Calculated properties

[PBE+D3] YAG (Y3Al5O12) in Ia-3d (remark: of the electrons alone, at long wavelengths): refractive index = 1.90, birefringence = 0.000 [measured: refractive index 1.83 (garnet, single crystal, at 589 nm, synthetic crystal)]